crystal	case	functional	remark	shift of the valence band edge on doping (aligned at the host's cores) [eV]	spectral weight kept by the valence band edge [%]	share of the valence band edge on Bi [%]	shift of the conduction band edge on doping (aligned at the host's cores) [eV]	spectral weight kept by the conduction band edge [%]	share of the conduction band edge on Bi [%]
Si3Ge in the P-4m2 structure with 2.08% substitution of Ge by Bi (2.5×10²⁰ cm⁻³)	atomically ordered alloy, neutral dopants on a regular lattice, r2SCAN cell of the dopant-free crystal, SOC off	r2SCAN	not checked against measurements	-0.009	100	0.8	-0.088	93	4.7